Computed values

type-II clathrate Si, for T = 300 K by r2SCAN → median mean free path of heat carriers 670 nm, median group speed of heat-conducting phonon modes 4.7 km s⁻¹, median τ$_{ph}$ (heat carriers) 150 ps
LaTa7O19 (space group P-6c2), electrons by HSE06+SOC → S at carrier concentration 1e+18 cm⁻³ and T = 300 K -598 μV K⁻¹, S at carrier concentration 1e+19 cm⁻³ and T = 300 K -401 μV K⁻¹, S at carrier concentration 1e+20 cm⁻³ and T = 300 K -212 μV K⁻¹, S at carrier concentration 1e+21 cm⁻³ and T = 300 K -49 μV K⁻¹